DFT results

KNaBi8O12I2 in Immm | DFT (r2SCAN) (remark: doubtful: the cell and its end members may not have kept one structure) | energy of mixing from KBi4O6I and NaBi4O6I in the P6/mmm structure: 0.048 meV/atom